- tetragonal (P42/nmc) ZrO2, clamped to the polar phase's (101) plane at -2% biaxial strain, in its own lowest orientation: r2SCAN+rVV10 Bader charge of Zr (average) 2.69 e, Bader charge of O (average) -1.35 e